Crystal & Space group & Case & Method & Remark & Result \\
\hline
rhombohedral BiAlO3 & R3c & - & MACE-MPA-0 (machine-learned potential) & - & average volume per atom 12 A^3/atom \\
Ti2IrSi2 & Immm & - & r2SCAN meta-GGA & - & cell parameter a 3.745 Å; unit cell dimension b 5.132 Å; c-axis lattice parameter 7.665 Å; calculated density 7.757 g/cm³; nearest-neighbor distance averaged over all atoms 2.460 Å; average distance d_avg from Ir to the 4 nearest atoms 2.350 Å \\
ordered Mg0.5Zn0.5Ti & P4mm & - & DFT (PBEsol) & - & formation enthalpy -0.1 eV atom⁻¹ \\
CaLaBiTe & R3m & - & r2SCAN meta-GGA & - & me* 0.30 mₑ \\
Mg3V2O8 & Cmce & - & PET-MAD-S 1.6 (machine-learned potential) & - & average volume per atom 11 A^3/atom \\
FeNbO4 & F222 & - & HSE06 hybrid DFT & - & magnetic moment per atom 0.0 μB/atom \\
WGe & P213 & -4.5% strain along the [111] axis, no transverse cell relaxation & r2SCAN meta-GGA & - & mean density of states in a window of roughly ±0.2 eV centred on EF 0.556 states/eV per atom; E_strained − E_unstrained 42.42 meV atom⁻¹; uniaxial normal stress (compression negative) -20.60 GPa \\
ordered Cs0.5K0.5HI2 & I422 & - & DFT-LDA & - & calculated bandgap energy 3.5 eV \\
AgHTe & P21/m & - & r2SCAN meta-GGA & doubtful: so small a gap may close between the k-points & calculated bandgap energy 0.1 eV \\
V2SbS & R3m & - & HSE06 hybrid DFT & - & calculated bandgap energy 0.0 eV \\
TaRhPt & Imm2 & - & DFT (PBEsol) & - & calculated bandgap energy 0.0 eV \\
MnRuNiAl & F-43m & - & PET-OMat-S (machine-learned potential) & - & incompressibility 191 GPa \\